With BEEF-vdW, we obtain for the CaMnRuSi2 (100) surface (space group I-4m2, #119) (6.0 Å film) (remark: doubtful: it includes the strain energy of another functional's geometry) a surface energy σ of 1.73 J m⁻².

With PBEsol, we obtain for a thin film exposing the (100) face of ThPd2Ge2 (about 8 Å thick, with Sn for the outermost Ge) a nearest-neighbor distance averaged over all atoms of 2.631 angstrom, a geometric thickness (center to center of the outermost atoms) of 7.662 angstrom and a shortest interatomic distance between a substituted site and the remainder of the film of 2.634 angstrom.